SrPd2Ge2 in I4/mmm, Y substituting for Sr, 1 in 5 | DFT-PBE | electronic density of states near the Fermi level (within about 0.4 eV) 0.554 states/eV per atom